Calculated properties

When C8H13BaCoNO10 (P-1) is calculated with r²SCAN+U+rVV10, the energy above the convex hull is 107 meV atom⁻¹ and the density is 2.53 g/cc.
We ran r2SCAN on Sr$_2$ZnCoO$_2$S$_2$ (P3m1) and found that its elastic constant C$_{11}$ is 122 GPa, its elastic constant C$_{12}$ is 54.5 GPa, its elastic constant C$_{13}$ is 47.8 GPa, its elastic constant C$_{33}$ is 96.6 GPa, its elastic constant C$_{44}$ is 37.2 GPa and its elastic constant C$_{14}$ is -0.4 GPa.
When cubic Rb$_2$SnBr$_6$ is calculated with r²SCAN+rVV10, the mean atomic volume is 33 Å^3/atom.
When Sr2IrNbO6 (P21/m) is calculated with r2SCAN, the Nb-site V$_{zz}$ is 4.59 ×10²¹ V/m², the quadrupole asymmetry parameter for niobium is 0.28, the absolute value of the nuclear quadrupole coupling constant of niobium is 35.5 MHz and the Nb NQR frequency ν$_{NQR}$ (highest line) is 5.88 MHz.
When LaYPtZn (Amm2) is calculated with r2SCAN, the density of states at the Fermi level with spin-orbit coupling is 0.88 per eV per atom and the binding energy per atom relative to free atoms (SOC included) is 4.42 eV atom⁻¹.
When C6H13CdNO9 (P21) is calculated with r²SCAN+rVV10 shifted to the HSE06 gap, the RI at 589 nm (vibration direction 16° from a) is 1.59, the n (λ = 589 nm, E at 36° to c) is 1.62 and the index of refraction for b-polarized light (589 nm) is 1.63.
We ran r2SCAN on TiTa$_4$Nb$_5$ (P4/mmm) and found that its density of states at the Fermi level with spin-orbit coupling is 1.32 per eV per atom and its binding energy per atom relative to free atoms (SOC included) is 6.63 eV atom⁻¹.
When Co$_2$Ir (Immm) is calculated with r2SCAN, the elastic constant C$_{44}$ is 144 GPa, the elastic constant C$_{55}$ is 77.3 GPa and the elastic constant C$_{66}$ is 162 GPa.